Task: estimate the r2SCAN+rVV10 result for a surface Zr atom (bonded to 6 O, and to Cl of the adsorbate; 1.1 Å below the adsorbate-free surface's top heavy atom) beside the adsorbed product of the step O-H* + AlMe2Cl → O-AlMeCl* + CH4 on hydroxylated monoclinic ZrO₂(001) surface (7.5 bridging OH/nm²) (adsorbate coverage of 0.93 per nm²) (remark: the product may have lower forms).
Answer: shortest bond length Zr-O 2.00 Å, longest bond length Zr-O 2.34 Å and bond length Zr-Cl (to the adsorbate) 2.71 Å